First-principles data

HfTiSiGe (space group Pm), -3% biaxial strain in the (001) plane, other dimensions held / PBEsol (remark: doubtful) / strain energy per atom 34.54 meV atom⁻¹